First-principles data

DFT-PBEsol run on Be2Zn2S3Se in P3m1, trigonal (remark: doubtful) finished: mean electron effective mass = 0.21 m_e
PET-OMat-S (machine-learned potential) run on Al7N5P2 in R3m finished: elastic constant C44 = 71.23 GPa, Poisson's ratio (Hill average) = 0.262, Vickers hardness (empirical estimate) = 11.53 GPa, longitudinal speed of sound in a polycrystal = 8.971 km/s, transverse speed of sound in a polycrystal = 5.098 km/s, elastic Debye temperature = 718.5 K
DFT (LDA) run on MgBi2O4 (magnesium bismuth oxide) in C2/m, monoclinic finished: computed band gap = 1.59 eV
DFT-HSE06 run on Ta-Fe compound TaFe2 in Fd-3m, cubic finished: bulk modulus = 168 GPa
DFT-r2SCAN run on Zr5NbC5 (zirconium niobium carbide) in C2/m, monoclinic, +1.5% uniaxial deformation along [001] finished: longest distance from C to its first shell of neighbours = 2.386 Å, mean transverse strain = -0.311 %
AK13 run on arsenic sulfoiodide in P-1, triclinic finished: mean electron effective mass = 0.67 m_e
AM05 run on AgBiF4 (silver bismuth fluoride) in Pmn21, orthorhombic (remark: doubtful) finished: hole mass (harmonic mean over directions) = 5.259 m_e
DFT (LDA) run on MgSc2SiO6 in R-3, rhombohedral finished: volume = 9.5 Å³/atom